DFT results

Crystal & Symmetry & Theory & Remark & K/μ & Longitudinal speed of sound [km/s] & Sound velocity v$_T$ (shear mode) [km/s] & Average sound speed v$_{avg}$ [km/s] & Debye temperature [K] & Minimum phonon thermal conductivity [W/m·K] \\
\hline
MnNbHf & Imma & DFT-r2SCAN & metallic, and in good metals electrons carry most of the heat & 1.95 & 4.51 & 2.49 & 2.77 & 316 & 0.77 \\
Na$_4$Ni$_7$P$_6$O$_{24}$ & Cm & r²SCAN+U & - & 1.99 & 6.16 & 3.38 & 3.76 & 500 & 1.4 \\
NaZnHP2O7 & P-1 & DFT-r2SCAN & - & 1.84 & 5.78 & 3.24 & 3.61 & 487 & 1.4 \\
Zr$_2$ZnBaN$_4$ & Cmcm & DFT-r2SCAN & - & 1.96 & 6.44 & 3.55 & 3.96 & 490 & 1.3 \\
Pd$_3$MoHf$_4$ & P4/mmm & DFT-r2SCAN & metallic, and in good metals electrons carry most of the heat & 3.94 & 4.08 & 1.78 & 2.00 & 227 & 0.62 \\
Al$_3$CrLa$_3$Ge$_2$ & P$\bar{6}$2m & DFT-r2SCAN & metallic, and in good metals electrons carry most of the heat & 1.41 & 4.96 & 3.00 & 3.31 & 348 & 0.76 \\
La6YMg5 & Cmmm & DFT-r2SCAN & metallic, and in good metals electrons carry most of the heat & 1.84 & 3.59 & 2.02 & 2.24 & 210 & 0.42 \\
PS & P2$_1$/c & r²SCAN+rVV10 & - & 1.83 & 3.38 & 1.90 & 2.11 & 218 & 0.48 \\
CuLuSrS$_3$ & Cmcm & DFT-r2SCAN & - & 2.59 & 4.15 & 2.10 & 2.35 & 254 & 0.61 \\
AlCo$_3$Si$_5$ & C2/c & DFT-r2SCAN & metallic, and in good metals electrons carry most of the heat & 2.89 & 7.32 & 3.57 & 4.01 & 509 & 1.5 \\
DyLiRb$_2$Br$_6$ & Fm$\bar{3}$m & r²SCAN+rVV10 & - & 1.84 & 3.03 & 1.70 & 1.90 & 178 & 0.36 \\
Al$_5$Ag$_4$Ca$_2$ & Fmmm & DFT-r2SCAN & metallic, and in good metals electrons carry most of the heat & 1.92 & 4.99 & 2.77 & 3.08 & 336 & 0.79 \\